Computed values

r2SCAN on HSE06 geometries gives the oxygen self-interstitial (O_i) in cubic Y2O3 in No. 206 (charge +1, spin 1/2, about C1 symmetry, nucleus: Y with 6 O at 2.16 to 2.32 Å, 2.29 Å from the atom with the most spin) (remark: the isotropic part lacks core polarization) a ⁸⁹Y isotropic hyperfine coupling constant of 4.51 MHz and a ⁸⁹Y uniaxial hyperfine constant (A∥ − a_iso)/2 of 0.11 MHz.
DD-PBE0 on HSE06 geometries gives yttrium incorporated on the silicon sublattice (Y_Si) in 4H-SiC (4H polytype, charge 0, spin 1/2, on the quasi-cubic site of Si, about Cs symmetry, nucleus: Y with 5 C at 2.20 to 2.91 Å, part of the defect, 2.23 Å from the atom with the most spin) (remark: the isotropic part lacks core polarization) a ⁸⁹Y isotropic hyperfine coupling constant of 0.53 MHz and a ⁸⁹Y uniaxial hyperfine constant (A∥ − a_iso)/2 of -12.9 MHz.
hybrid DFT (HSE06) predicts that yttrium incorporated on the silicon sublattice (Y_Si) in alpha-quartz SiO2 (charge +1, spin 1, about C1 symmetry, nucleus: Y with 7 O at 1.99 to 2.74 Å, part of the defect, 3.24 Å from the atom with the most spin) (remark: a lower, rearranged state exists; the isotropic part lacks core polarization) has a ⁸⁹Y isotropic hyperfine coupling constant of 3.13 MHz and a ⁸⁹Y uniaxial hyperfine constant (A∥ − a_iso)/2 of -0.08 MHz.